DFT results

ZnAlPSe [Pca2_1], temperature: 900, bands: hse06, carriers: holes, doping: 19 / phonons at Γ and the response to a field (r²SCAN+rVV10) / ε_s (AMSET input) 9.4 / effective energy of the polar optical phonons 40 meV
wurtz-stannite Cu2CdSiSe4 / phonons at Γ and the response to a field (r²SCAN+rVV10) / ε_s (AMSET input) 10.5 / effective energy of the polar optical phonons 22 meV